Computed values

Calculations on an In atom (bonded to 6 O; 3.98 Å from the defect) at an O vacancy (charge +2; the missing O was bonded to 2 In and 2 Zn; nearest metals In at 2.2 Å, In at 2.4 Å, Zn at 2.7 Å, Zn at 2.9 Å and Zn at 3.1 Å) in amorphous InGaZnO4 quenched at 270 K/ps with HSE06 on r2SCAN geometries (remark: such values missed their lab check, which had only other elements; a learned potential made the glass; the sign means little, as η is near 1) yield a ¹¹⁵In quadrupole coupling C_Q (eQV_zz/h) of -277 MHz.